When Sr2Mg12Mn4Rh9Pd8 (P-3m1, No. 164) is calculated with r²SCAN+rVV10, the E_exf is 35.7 meV Å⁻² and the exfoliation energy without dispersion correction is 27.6 meV Å⁻².